Mo(CH2CHCH2)Cp(CO) adsorbed on Mo(111) | optB88-vdW//rev-vdW-DF2 (remark: the same calculation in rev-vdW-DF2 missed its lab check) | energy of formation from Mo(s), CH4(g), H2O(g) and H2(g): 6.49 eV
hydroxylated α-cristobalite SiO2(101) (single silanols, 4.9 OH/nm²), band of the Si-O stretch of O bonded to Ru and Si (one mode per cell) at the reacting site after the step O-H* + Ru(EtCp)(dmpd) → O-Ru(EtCp)* + Hdmpd (dmpd = 2,4-dimethylpentadienyl), cell area 1.6 nm² | r2SCAN+rVV10 (remark: such values missed their lab check in r2SCAN+rVV10; the product may have lower forms) | band position (harmonic approximation): 1014 cm⁻¹ | harmonic wavenumber after deuteration (H → D): 1014 cm⁻¹
vacuum-separated ZrO2 (111) slab containing 5 cation planes and constructed from the non-centrosymmetric orthorhombic structure (space group Pca2_1), polar along c, added OH⁻/H⁺ ion pairs at 2 per 46 Å² cell, anion on the positive face and cation on the negative | PBEsol on r2SCAN+rVV10 geometries (remark: not checked against measurements) | energy of the uncleaved crystal above the bulk monoclinic phase (space group P21/c): 52.3 meV per cation
H-passivated Ge(100)-2×1 with each dimer atom bonded to one H, PCl3 adsorbed, 1.28 nm² supercell | rev-vdW-DF2//r2SCAN+rVV10 (remark: not checked against measurements) | molecular E_ads, negative for exothermic adsorption: -0.28 eV
TiN(100) (clean surface), surface Ti atom (bonded to H and 5 N; 0.1 Å below the adsorbate-free surface's top heavy atom; one of 2 alike) beside intact adsorbed Si2H6, surface coverage 0.86 nm⁻² | r2SCAN on r2SCAN+rVV10 geometries | ground-state partial charge on Ti from Bader analysis: 1.83 e | final-state Bader charge of Ti, including the core-hole charge: 1.45 e
gaseous LiCp⁺, doublet, cation of: (cyclopentadienyl)lithium | ωB97X-D3(BJ) | shortest central atom–ligand distance d(Li–C): 2.272 Å | largest Li–C separation between centre and ligand: 2.293 Å
Al3Ni in Pnma, interstitial nickel | LAK + defect scattering theory (remark: not checked against measurements) | orientationally averaged specific residual resistivity (dilute limit): 11.8 μΩ cm per at.%
YAl in Pm-3m, after r2SCAN structural relaxation | r2SCAN with spin–orbit coupling | product of bulk resistivity and electron mean free path, ρ₀λ, for constant mean free path: 22.9 ×10⁻¹⁶ Ω m²
a-InGaZnO4 obtained at a quenching rate of 270 K ps⁻¹, In atom (bonded to 5 O at 2.05 to 2.22 Å), defect-free, melt-quenched sample 1 | r2SCAN (remark: such values missed their lab check, which had only other elements; a learned potential made the glass) | indium-115 quadrupolar coupling C_Q: -209 MHz | asymmetry parameter η of the electric field gradient tensor: 0.89
WOCl3⁻ formation by electron attachment to gas-phase WOCl4 with loss of a neutral chlorine atom | PBE0-D3(BJ)//ωB97X-D3(BJ) (remark: not checked against measurements) | thermochemical threshold Eth(0 K): 0.58 eV
SrSn in Cmcm, r2SCAN-relaxed structure, c < a < b | r2SCAN | ballistic conductance per unit area across the (111) plane: 0.211 ×10¹⁵ S/m²
polar Pca2₁ phase of Hf0.5Zr0.5O2 with 6.25 cat.% Ga and compensating vacancies on 1.56% of O sites, Hf15Zr15Ga2O63 SQS (one configuration), (001) film, in-plane strain +2% biaxial, single domain, long axis labelled 1, polarization axis labelled 3 with its sense taken from the fluorite parent | r2SCAN+rVV10 (remark: not checked against measurements) | e33: -1.83 C/m2 | e31: -2.72 C/m2 | e32: -1.76 C/m2 | e15: -0.53 C/m2 | e24: 0.69 C/m2
vacuum-separated Hf0.5Zr0.5O2 (111) slab containing 3 cation planes and constructed from the non-centrosymmetric orthorhombic structure (space group Pca2_1), polar axis [001], Hf planes alternating with Zr planes, adsorbed F⁻ (positive face) and F on O sites (negative face), each at a coverage of 1 per 45 Å² | r2SCAN+rVV10 (remark: not checked against measurements) | cation interlayer distance d_1,2, counted from the positive polar face: 2.959 Å | cation interlayer distance d_2,3, counted from the positive polar face: 2.935 Å
ZnO, indium at the zinc position | DD-RSH-CAM + a hydrogenic model with r2SCAN's band mass (remark: the host's gap may be too wide; this method missed its lab check) | (0/1+) donor level above the valence band: 3.91 eV | donor ionization energy (0/1+): 0.03 eV; vs experiment: ZnO (P63mc): defect level below the conduction band = 63 meV (for In, donor, dilute limit); ZnO (wurtzite, P63mc): defect level below the conduction band = 63.2 meV (for In, donor, Zn site, liquid-helium temperature)
beta-ZrF4 (-111), reaction Zr* + F* + Ga(NMe2)3(g) → Zr(NMe2)* + GaF(NMe2)2(g) at a top Zr atom (originally bonded to 6 F), 1.80 nm² surface cell | r2SCAN+rVV10 (remark: not checked against measurements) | energy change on ligand uptake: 0.05 eV
gaseous IrO2, name: iridium dioxide | ωB97X-D3(BJ) | harmonic wavenumber of normal mode 1 of 3 in order of increasing frequency: 90 cm⁻¹ | harmonic wavenumber of normal mode 2 of 3 in order of increasing frequency: 1028 cm⁻¹ | harmonic wavenumber of normal mode 3 of 3 in order of increasing frequency: 1099 cm⁻¹
the gas-phase dissociative ionization e⁻ + LaF → La⁺ + F + 2 e⁻ | B2GP-PLYP-D3(BJ)//ωB97X-D3(BJ) (remark: not checked against measurements; an atom's spin-orbit lowering may be too small) | thermochemical threshold Eth(0 K): 12.20 eV
gaseous MnO(OH)2, name: dihydroxooxomanganese | ωB97M-V without VV10//ωB97X-D3(BJ) | electric dipole moment: 1.53 D
interstitial H in amorphous In-Ga-O with an In/Ga atomic ratio of 1/2, site average | HSE06 (relaxed in HSE06) + transition-state theory with r2SCAN prefactors (remark: a learned potential made the glass; not checked against measurements; in r2SCAN it would probably ionise first at some sites) | log10(rate/s⁻¹) at T = 100 °C, metal-bound H hopping to another metal by the lowest-barrier path, charge -1: 0.9 | log10(rate/s⁻¹) at T = 250 °C, metal-bound H hopping to another metal by the lowest-barrier path, charge -1: 4.4 | log10(rate/s⁻¹) at T = 400 °C, metal-bound H hopping to another metal by the lowest-barrier path, charge -1: 6.3
CH2CH2CH2CH2CH2 ring adsorbed on Ru(10-11) | optB88-vdW//rev-vdW-DF2 (remark: the same calculation in rev-vdW-DF2 missed its lab check on binding energies) | harmonic free energy of adsorption at 10 Pa and 200 °C: 0.38 eV | harmonic free energy of adsorption at 10 Pa and 300 °C: 0.61 eV | harmonic free energy of adsorption at 10 Pa and 400 °C: 0.85 eV
Al/Ir-terminated IrAl(110) with one Al atom 4.4 Å below the surface replaced by O, oxygen relaxes away from the ideal site | rev-vdW-DF2 (remark: a whole plane shifted sideways, so it may depend on the slab's size) | z(O) − z(top atoms of clean surface): -3.27 Å | Δr(O) relative to the lattice site: 2.39 Å | nearest O–Al separation: 1.87 Å | nearest O–Ir separation: 2.01 Å | Bader charge on O: -1.40 e | maximum atomic displacement d_max in the host: 0.67 Å
gaseous RuCl3⁻, anion of: ruthenium trichloride | ωB97M-V//ωB97X-D3(BJ) | GS spin multiplicity: 5
ZrSiO4 in I41/amd, vacancy of Si, charge -1, spin 1/2, about C1 symmetry, nucleus: O with 1 O at 1.31 Å, part of the defect and with the most spin | r2SCAN on HSE06 geometries (remark: the state is in doubt; in a test radical the isotropic part was over 25% off the all-electron value) | ¹⁷O hyperfine coupling (Axx + Ayy + Azz)/3: -95.4 MHz | anisotropic ¹⁷O hyperfine coupling constant b (A∥ = a + 2b): -113 MHz
exchange reaction SiH2Cl2(g) + AlI3(g) → SiH2ClI(g) + AlClI2(g) | r2SCAN-D4//ωB97X-D3(BJ) (remark: not checked against measurements) | H(TS) − H(separated reactants) at 298 K on the singlet (S = 0) surface: 41.0 kJ/mol